compound	space group	case	theory	migration barrier for Na by vacancies in all three directions [eV]
orthorhombic NaSbO3 (sodium antimonate)	Fddd, no. 70	ion: Na, by: vacancy, directions: 3	r2SCAN (on a learned potential's structures, which DFT didn't relax again where its forces were small, with any size correction from that potential's own relaxations)	0.92